First-principles data

We ran PBE0-D3(BJ)//ωB97X-D3(BJ) on the gas-phase dissociative ionization e⁻ + Fe(CO)3(SMe2) → Fe(CO)2(SMe2) + CO⁺ + 2 e⁻ (remark: not checked against measurements; a ground state's spin is unsure) and found that its thermodynamic threshold (T = 0 K) is 15.54 eV.